rhombohedral Sc₂AsPO₆ in R3m, rhombohedral / DSH / calculated minimum direct energy gap 6.488 eV